Simulation summary

## atomic N adsorbed on amorphous SiO2 with 2.1 OSiMe3 and 2.1 OH per nm², surface coverage 0.69 /nm²
rev-vdW-DF2//r2SCAN+rVV10 results
remark: not checked against measurements; distant slab atoms move, so it may depend on the cell's size; one small patch, and a learned potential made the glass; the surface is metastable, as it has a lower form; at best metastable, as a reacted form is lower in r2SCAN+rVV10; a bond of the surface opens
adsorption energy (negative if bound): -1.55 eV
adsorption energy (against half a free N2 molecule): 3.61 eV

## BCl<sub>3</sub> on Si(111) whose top Si atoms each carry one Cl, adsorbed without dissociation, 0.87/nm²
ωB97M-V//r2SCAN+rVV10 results
remark: not checked against measurements
adsorption energy (negative if bound): -0.32 eV